DFT results

Crystal; Space group; Method; Remark; Average electron effective mass [m0]
Al3O7P; R3m; r2SCAN+rVV10; -; 0.43
GaGeIO6; P312; r2SCAN+rVV10; -; 0.82
SrPtAs2O8; C2/m; PBEsol; doubtful; 1.52
MgS8Zn7; P3m1; mTASK; -; 0.26
AuBiKRb; P2_1/m; LDA; -; 0.31
Ag2BaTe2; P-3m1; mBEEF; -; 0.15
Mg2Cd2Se3S; P1; r²SCAN; -; 0.18
Sc2Se2Te; R-3m; MGGAC; -; 0.79